DFT results

Ru$_5$NbTi$_4$ [P4/mmm, tetragonal], (110) slab, film 8.7 angstroms in thickness; r2SCAN+SOC (remark: doubtful: it includes the strain energy of another functional's geometry); surface energy: 2.6 J/m²
manganese carbonate [P2/c, monoclinic], C-site Ge (GeC), substituted fraction x = 1/6; r2SCAN+rVV10 (remark: not the ground state; doubtful: it includes the strain energy of another functional's geometry); substitution energy: 1.0 eV
MnAgAl2 [P4/mmm], neutral Mn vacancy, 32-atom cell, from the pure elements; PBEsol; defect formation enthalpy ΔH$_f$: 1.0 eV
Mg5Rh6Bi, (010) film, about 13 Å thick ({110} on the underlying cubic axes); r2SCAN; D(E) averaged from about 0.2 eV below to about 0.2 eV above E$_F$: 0.414 states/eV per atom
Sr$_2$P$_2$O$_7$ [C2/m, monoclinic], (110) slab, film 17.0 angstroms in thickness; PBEsol; surface energy: 0.5 J/m²
CuPd$_2$Ca$_2$Ge$_3$ [Pm, monoclinic]; HSE06; calculated E$_{gap}$: 0.0 eV
α-GaBr2 [Pnna], (001) surface, 5.0 Å film; PBEsol; surface energy: 0.0 J/m²
Ga$_3$CuPd$_4$Y$_2$ [C222, orthorhombic], Ni$_{Pd}$ center (site 2 of 3), 1/12 substitution; MACE-MPA-0 (machine-learned potential); substitution energy: 0.6 eV
InZnScY [F-43m, cubic], (110) slab, film 5.0 angstroms in thickness; HSE06; WF: 3.5 eV
CuPt$_2$ [I4/mmm, tetragonal], (001) slab, film 11.2 angstroms in thickness; r2SCAN; mean nearest-neighbour distance: 2.626 Å; slab thickness between the outermost nuclei: 9.153 Å; minimum interatomic distance: 2.614 Å
Sc3Te4 [Cmmm]; r2SCAN; lattice parameter along the a axis: 8.370 Å; b-axis lattice constant: 11.56 Å; cell parameter along the c axis: 4.131 Å
Ru$_9$WTa$_2$ [P4/mmm, tetragonal], V$_{Ta}^{0}$ center, 48-atom supercell, referenced to the pure elements; PBEsol; defect formation enthalpy ΔH$_f$: 4.8 eV